Calculated properties

According to r2SCAN+rVV10, a Cl atom (bonded to 3 Ru of the surface) of reacted ClF3 (split into Cl (on Ru) and 3 × F (on Ru)) on pristine ruthenium (0001) substrate (coverage 0.99 per nm²) (remark: other products may be lower) has a closest Cl–Ru contact distance to the surface of 2.45 Å, a length of the longest bond from chlorine to surface ruthenium of 2.48 Å and a vertical distance above the highest heavy atom of the adsorbate-free surface of 1.9 Å.